1. clean W(110) surface, reaction MoCl5 → MoCl4* + Cl* at a full inhibitor layer of phenylphosphonic acid (bound by PhPO3H2 → PC6H6O3* + ½ H2; 2.0 per nm²), A = 1.48 nm² per cell: r²SCAN+rVV10 (remark: not checked against measurements; from a constrained structure, not a true saddle; the adsorbed precursor is ionized, so this holds only at about one per cell) barrier height measured from the adsorbed state 2.48 eV
2. clean Rh(111) surface, reaction MoO2Cl2 → MoO2Cl* + Cl* at a full inhibitor layer of aniline (bound by aniline → C6H6N* + ½ H2; 3.0 per nm²), A = 0.99 nm² per cell: r²SCAN+rVV10 (remark: not checked against measurements; r2SCAN+rVV10's magnetism here may be an artefact) transition-state energy relative to the separated reactants -0.30 eV, barrier height measured from the adsorbed state 0.79 eV, energy of the adsorbed products relative to the separated reactants -1.03 eV
3. amorphous HfO2 bearing 6.7 fluorine atoms per square nanometer, reaction HfCl4 → HfCl3* + Cl*, A = 1.19 nm² per cell: rev-vdW-DF2//r²SCAN+rVV10 (remark: r2SCAN+rVV10 missed its lab check on barriers; a lower path may exist; an unconfirmed saddle; one patch of a glass that a learned potential made; the saddle may be that of another motion; the slab has a lower form) transition-state energy relative to the separated reactants -0.91 eV
4. amorphous SiO2 with 4.1 OH per nm², reaction O-H* + Hf(NMe2)4 → O-Hf(NMe2)3* + HNMe2 (Hf(NMe2)4 = tetrakis(dimethylamido)hafnium) at a full inhibitor layer of octylphosphonic acid (bound by OctPO3H2 + OH* → PC8H18O3* + H2O; 4.1 per nm²), less one molecule per cell,, 1.45 nm² cell, gas at 10 Pa: transition-state theory on rev-vdW-DF2//r²SCAN+rVV10 (remark: not checked against measurements; an unconfirmed saddle; one patch of a glass that a learned potential made; the reference layer relaxed to a lower form; the slab has a lower form; with estimated vibrations) decadic logarithm of the rate coefficient in s⁻¹ for reaction out of the adsorbed state at 250 °C -1.2
5. native-oxide model for ruthenium consisting of a disordered RuO2 layer on Ru(0001) with 3.8 OH per square nanometre, trichloro(cyclopentadienyl)hafnium adsorbed, A = 1.57 nm² per cell: r²SCAN+rVV10 (remark: a structure isn't fully relaxed; includes a change of the surface's moments; one patch of a glass that a learned potential made) shift in the slab cell's dipole moment caused by adsorption (positive end towards vacuum counted as positive) 0.07 e Å, ΔΦ -0.08 eV, ΔE_ZPE of adsorption 0.04 eV, harmonic entropy change of adsorption, ΔS_ads(250 °C, 1 bar) -214 J/(mol K)
6. clean Ru(0001) surface, reaction Ru(EtCp)2 → C14H17Ru* + H* (by C-H scission; Ru(EtCp)2 = bis(ethylcyclopentadienyl)ruthenium) at a full inhibitor layer of CF3C2H4SH (bound by CF3C2H4SH → C3H4SF3* + ½ H2; 5.7 per nm²), less one molecule per cell,, A = 1.57 nm², P = 10 Pa: transition-state theory on rev-vdW-DF2//r²SCAN+rVV10 (remark: not checked against measurements; the reference layer relaxed to a lower form; with estimated vibrations) Ea(from adsorbed state, 250 °C) in the Arrhenius rate law 1.61 eV, decadic logarithm of the rate coefficient in s⁻¹ for reaction out of the adsorbed state at 250 °C -2.7, log10(k_rev/s⁻¹) at 250 °C 9.9, log10 of the reactive sticking probability at 250 °C -16.0
7. amorphous Si2N2O substrate exposing 1.7 NH2, 3.4 OH and 3.4 NH sites per square nanometer, reaction O-H* + MoCl5 → O-MoCl4* + HCl, A = 1.18 nm², P = 10 Pa: transition-state theory on optB88-vdW//r²SCAN+rVV10 (remark: r2SCAN+rVV10 missed its lab check on sticking probabilities; includes a surface proton's move; its edge-sharing tetrahedra may be unusually reactive; one patch of a glass that a learned potential made; the products lie above the transition state; the saddle may be that of another motion; the slab has a lower form) Ea(from adsorbed state, 250 °C) in the Arrhenius rate law 0.45 eV, decadic logarithm of the rate coefficient in s⁻¹ for reaction out of the adsorbed state at 250 °C 9.8
8. clean Cu(110) surface, reaction MoCl5 → MoCl5* (between the inhibitors) at a full inhibitor layer of aniline (bound by aniline → C6H6N* + ½ H2; 3.7 per nm²), A = 1.08 nm², P = 10 Pa: transition-state theory on r²SCAN+rVV10 (remark: not checked against measurements; each molecule is taken to wait as the bound ion; from a constrained structure, not a true saddle; the adsorbed precursor is ionized, so this holds only at about one per cell; the product can fall back, so it assumes a further step that takes 1 s; the top may be a constrained point on the way into the layer; with estimated vibrations) log10 of net reaction events per site per second at 250 °C, disregarding competing reactions 1.8, log10 of net reaction events per site per second at 400 °C, disregarding competing reactions -1.1, log10 of net reaction events per site per second at 550 °C, disregarding competing reactions -3.5
9. amorphous Si3N4 film surface with NH2 and NH site densities of 4.3 and 4.3 nm⁻², respectively, reaction N-H* + Mn(EtCp)2 → N-Mn(EtCp)* + EtCpH (Mn(EtCp)2 = bis(ethylcyclopentadienyl)manganese), A = 1.16 nm² per cell: HSE06-D3(BJ)//r²SCAN+rVV10 (remark: r2SCAN+rVV10 missed its lab check on barriers; its edge-sharing tetrahedra may be unusually reactive; one patch of a glass that a learned potential made; the gas's spin state is unsure; the slab has a lower form) transition-state energy relative to the separated reactants -0.81 eV
10. amorphous Ta2O5 with 4.7 OH nm⁻² after the reaction O-H* + MoOCl4 → O-MoOCl3* + HCl, reaction MoOCl3* + H2 → MoHCl3(OH)*, A = 1.27 nm², P = 10 Pa: transition-state theory on HSE06-D3(BJ)//r²SCAN+rVV10 (remark: not checked against measurements; one patch of a glass that a learned potential made; the precursor's own reaction is doubtful; the product can fall back, so it assumes a further step that takes 1 s; the slab has a lower form; with estimated vibrations) log10 of net reaction events per site per second at 150 °C, disregarding competing reactions -21.3, log10 of net reaction events per site per second at 250 °C, disregarding competing reactions -16.8, log10 of net reaction events per site per second at 350 °C, disregarding competing reactions -15.4, log10 of net reaction events per site per second at 450 °C, disregarding competing reactions -14.9
11. hydroxylated (0001) surface of hexagonal La2O3 with 10.0 OH groups per nm², reaction Ru(tmm)(CO)3 → RuC7H6O3* (in which the surface's O-H bond parts; Ru(tmm)(CO)3 = tricarbonyl(trimethylenemethane)ruthenium), A = 1.20 nm² per cell: HSE06-D3(BJ)//r²SCAN+rVV10 (remark: not checked against measurements; the slab has a lower form; the surface has many forms, and lower ones may exist) energy of the adsorbed products relative to the separated reactants -1.41 eV
12. bare TiN(100), reaction [C6H6N]* + AlHMe2 → Me* + [C6H6N]AlHMe* (AlHMe2 = hydridodimethylaluminium) at a full inhibitor layer of aniline (bound by aniline → C6H6N* + ½ H2; 4.5 per nm²), less one molecule per cell,, 1.78 nm² cell, gas at 10 Pa: transition-state theory on rev-vdW-DF2//r²SCAN+rVV10 (remark: not checked against measurements; a lower path may exist; from a constrained structure, not a true saddle; in the adsorbed product the ligand only bridges to the surface; its electronic state is in doubt; the product can fall back, so it assumes a further step that takes 1 s; the top may be a constrained point on the way into the layer; the top of the way in, as none of the reaction's own was located; with estimated vibrations) log10 of net reaction events per site per second at 150 °C, disregarding competing reactions -6.7, log10 of net reaction events per site per second at 250 °C, disregarding competing reactions -5.5, log10 of net reaction events per site per second at 350 °C, disregarding competing reactions -6.2
13. 4H-SiC(0001):H (one Si–H bond per topmost Si), reaction Si-H* + Hf(MeCp)2Me(OMe) → Si-Me* + HfH(MeCp)2(OMe) (Hf(MeCp)2Me(OMe) = methoxo(methyl)bis(methylcyclopentadienyl)hafnium), A = 0.98 nm², P = 10 Pa: transition-state theory on rev-vdW-DF2//r²SCAN+rVV10 (remark: this method missed its lab check on sticking probabilities; a lower path may exist; on the hexagonally stacked one of this polytype's two terraces; with estimated vibrations) log10 of net reaction events per site per second at 150 °C, disregarding competing reactions -28.1, log10 of net reaction events per site per second at 250 °C, disregarding competing reactions -23.5, log10 of net reaction events per site per second at 350 °C, disregarding competing reactions -20.4, log10 of net reaction events per site per second at 450 °C, disregarding competing reactions -18.2
14. Al2O3 (amorphous, bare surface), bis(ethylcyclopentadienyl)ruthenium adsorbed on a full inhibitor layer of aniline (bound by aniline → C6H6N* + H*; 2.7 per nm²), A = 1.11 nm², P = 10 Pa: transition-state theory on optB88-vdW//r²SCAN+rVV10 (remark: not checked against measurements; one patch of a glass that a learned potential made; with estimated vibrations) log10(equilibrium coverage) of the molecularly adsorbed species at 250 °C, as a fraction of sites and with reactions neglected -0.1
15. amorphous MoO3 with an OH density of 4.1 nm⁻², as a model of native Mo oxide, reaction O-H* + Ru(EtCp)2 → O-Ru(EtCp)* + EtCpH (Ru(EtCp)2 = bis(ethylcyclopentadienyl)ruthenium) at a full inhibitor layer of butanethiol (bound by BuSH + OH* → C4H9S* + H2O; 4.1 per nm²), less one molecule per cell,, A = 1.46 nm², P = 10 Pa: transition-state theory on optB88-vdW//r²SCAN+rVV10 (remark: not checked against measurements; a spectator ligand has slipped on or left its metal; from a constrained structure, not a true saddle; one patch of a glass that a learned potential made; with estimated vibrations) Ea(from adsorbed state, 250 °C) in the Arrhenius rate law 2.00 eV, decadic logarithm of the rate coefficient in s⁻¹ for reaction out of the adsorbed state at 250 °C -6.0, log10 of the reactive sticking probability at 250 °C -12.1
16. clean Mo(110) surface, reaction Mo(CO)6 → Mo(CO)5* + CO* at a full inhibitor layer of diethyl sulfide (bound by Et2S → C2H5S* + C2H5*; 2.6 per nm²), A = 1.54 nm² per cell: r²SCAN+rVV10 (remark: not checked against measurements; other bonds change too; the inhibitors move aside, over an unknown barrier; the top may be a constrained point on the way into the layer) transition-state energy relative to the separated reactants 0.74 eV, shift of the transition-state energy by the inhibitor, inhibited less uninhibited surface, each at its best site 6.05 eV